Simulation summary

## La3YGe2C (space group Immm)
DFT (r2SCAN) results
L* value: 70
redness (a*): 1
CIELAB b*: 0.00
CIELAB chroma: 1

## MgAs₂O₆ (space group #193)
DFT (r2SCAN) results
m_h* (ab plane): 30 m_0
hole eff. mass (c direction): 0.93 m_0

## Tm₅Tl₃ (space group #193)
DFT (r2SCAN) results
number of electrons in occupied 5d states per Tm atom: 1.9
occupied Tm 5d band center relative to the Fermi level: -1.46 eV
number of electrons in occupied 6s states per Tl atom: 1.3
occupied Tl 6s band center relative to the Fermi level: -6.86 eV
number of electrons in occupied 6p states per Tl atom: 2.6
occupied Tl 6p band center relative to the Fermi level: -1.52 eV

## TlAg₂GaS₄ (space group #82)
DFT (r2SCAN) results
r²SCAN bandgap excluding SOC: 0.52 eV

## Tl₄Er₃ScS₈ (space group #166)
r²SCAN+rVV10 results
mean Bader effective charge Q_B of Tl: 0.62 e
mean Bader effective charge Q_B of Er: 1.95 e
mean Bader effective charge Q_B of Sc: 1.88 e
mean Bader effective charge Q_B of S: -1.28 e

## ZnCo2S4 (space group Fd-3m)
DFT (r2SCAN) results
energy offset between the first and second valence bands: 0.00 eV

## K₂Yb₂BiSb (space group #99)
r²SCAN+rVV10 results
energy above the convex hull: 26 meV atom⁻¹
cohesion energy: 2.79 eV per atom
volumetric mass density: 5.47 g/cc
formation energy per atom including spin-orbit coupling: -0.818 eV per atom

## RbCoTiS3 (space group P21/m)
DFT (r2SCAN) results
number of electrons in occupied 3p states per S atom: 4.8
occupied S 3p band center relative to the valence band maximum: -3.62 eV

## Y₂AuZn₁₆ (space group #160)
DFT (r2SCAN) results
maximum ρλ over the transport axes: 24.7 ×10⁻¹⁶ Ω m²

## C₈H₁₀BaN₂O₇ (space group #15)
r²SCAN+rVV10 results
ΔH_f: -0.8 eV per atom

## Nd₃CuSnS₇ (space group #173)
DFT (r2SCAN) results
electron DOS effective mass: 2.3 m_0
effective density of states in the conduction band at 300 K: 8.6e+19 cm⁻³
E_CB2 − E_CB1: 0.17 eV
effective mass (holes): 1.3 m_0
m_dh*: 2.1 m_0
valence band effective density of states N_v at 300 K: 7.7e+19 cm⁻³

## LaVO₂(IO₃)₄·H₂O (space group #4)
DFT (r2SCAN) results
abs(C_Q) for V: 8.44 MHz
position of the highest-frequency peak in the vanadium NQR spectrum: 1.72 MHz